First-principles data

crystal & space group & method & remark & energy of formation [eV per atom] & observed \\
\hline
thenardite-type Cd$_{2}$SiO$_{4}$ & - & r2SCAN & - & -2.07 & - \\
cinnabar (HgS) & P3$_{2}$21, No. 154 & rev-vdW-DF2 & - & -0.23 & formation enthalpy -58.2 kJ/mol (α (cinnabar), 298 K) \\
LiInO2 & R-3m & HSE06 & - & -1.79 & - \\
Tl5Cl2Br3 & C2/m & rVV10 & doubtful: it includes the strain energy of another functional's geometry & -1.09 & - \\
Li2CaI4 & C2/m & PET-OMat-S (machine-learned potential) & - & -1.50 & - \\
WRu$_{2}$Cu & Ama2, No. 40 & r2SCAN+SOC & - & 0.10 & - \\
Pt$_{2}$ZnGa$_{2}$ & P-3m1, No. 164 & PET-OMat-S (machine-learned potential) & - & -0.58 & - \\
InGaP$_{2}$ & R-3m, No. 166 & HSE06 & - & -0.25 & - \\
RbKTl$_{2}$Au$_{4}$Te$_{4}$ & C2/m, No. 12 & r2SCAN & - & -0.50 & - \\
HgZn$_{3}$STe$_{3}$ & R3m, No. 160 & N12 & - & -0.34 & - \\
Ge5Se4Te & I4/mmm & HSE06 & - & -0.11 & - \\
BeCdZn$_{2}$S$_{4}$ & R3m, No. 160 & WC & doubtful: it includes the strain energy of another functional's geometry & -0.77 & - \\
ZnAl$_{2}$SiN$_{4}$ & I-42m, No. 121 & PET-MAD-S 1.6 (machine-learned potential) & - & -1.33 & - \\
ScZr$_{3}$Ga$_{2}$ & P-4m2, No. 115 & MS0 & - & -0.43 & - \\
ScInO$_{3}$ & Pna2$_{1}$, No. 33 & HSE06 & doubtful: it includes the strain energy of another functional's geometry & -2.62 & - \\
Al$_{6}$P$_{2}$AsSb$_{3}$ & P3m1, No. 156 & r2SCAN+D3(BJ) & doubtful: it includes the strain energy of another functional's geometry & -0.37 & - \\